Computed values

Compound	Symmetry	Case	Method	Remark	Result	measured
hexagonal Li3Sb	P63/mmc	under +2.4% of biaxial strain in the (0001) plane	DFT-PBEsol	-	cell length a 4.754 Å; lattice parameter c 8.251 Å	unstrained Li3Sb (α, Na3As type, P63/mmc): a = 4.701, c = 8.309 Å (high-temperature modification)
Hf3Zr6N	Cmc21	-	DFT-PBEsol	without LO-TO splitting	highest phonon wavenumber at q = 0 (without LO–TO splitting) 527 cm-1	-
monoclinic AgMo5(100) slab	#12	7.7 Å slab	DFT-HSE06	-	work function 3.86 eV	-
tetragonal Al2BAs3(100) slab	#119	9.4 Å slab	DFT-r2SCAN	-	CBM depth below vacuum 4.74 eV	-
tetragonal Pb2AlHf5(101) slab	#140	4.9 Å slab	DFT-r2SCAN	-	work function 4.25 eV	-
NiAgO2	-	(100) film, slab thickness of about 10 Å, indexed in the ordered cell, O atoms nearest the surface replaced with Se	DFT-PBEsol	-	mean density of states in a window of roughly ±0.2 eV centred on E_F 0.613 states/eV per atom; electron spin polarization in an energy window around E_F -31.57 %; maximum spin magnetic moment on a single atom 0.479 Bohr magnetons	-
Au2CuSnTe4	I-42m	-	DFT-PBEsol	-	cell length a 6.147 Å; lattice parameter c 12.53 Å	-
trigonal SnIr	#164	Mo-on-Sn substitution, 1 in every 18 substituted	SOGGA	-	mean density of states in a window of roughly ±0.4 eV centred on E_F 0.440 states/eV per atom	-